{"compound": "Sc2SnTe4", "space_group": "C2/m, monoclinic", "method": "r²SCAN", "lattice thermal conductivity along the a axis at room temperature from the Boltzmann transport equation with r2SCAN [W m-1 K-1]": 0.85, "component of the lattice thermal conductivity tensor along b at room temperature (DFT-r2SCAN, BTE) [W m-1 K-1]": 1.40, "r2SCAN BTE lattice thermal conductivity along c at room temperature [W m-1 K-1]": 1.02, "phonon mean free path at 50% cumulative lattice thermal conductivity at room temperature (BTE, r2SCAN) [nm]": 13.4, "average lattice thermal conductivity κ_L at room temperature without isotope scattering (Boltzmann transport equation, r2SCAN) [W m-1 K-1]": 1.10, "relative weight of four-phonon processes in the scattering of heat-conducting phonons at room temperature (r2SCAN Boltzmann transport) [%]": 10.7}
{"compound": "Nb2O2(Se2O5)(SeO3)2", "space_group": "Pc, monoclinic", "method": "at 0 K, r2SCAN+rVV10", "largest component of the clamped Pockels tensor [pm/V]": 2.29, "max. n³r^S [pm/V]": 19.8, "clamped (n³r/ε)_max with ε along the field [pm/V]": 1.34}
{"compound": "YCu2ScTe4", "space_group": "P2/m, monoclinic", "method": "HSE06", "largest principal value of the lattice thermal conductivity tensor at room temperature (HSE06, phonon BTE) [W m-1 K-1]": 2.23}
{"compound": "CaYO(BO3)", "space_group": "Pnma, orthorhombic", "method": "strained cells' levels (r2SCAN, without spin-orbit coupling)", "conduction-band deformation potential [eV]": 2.7}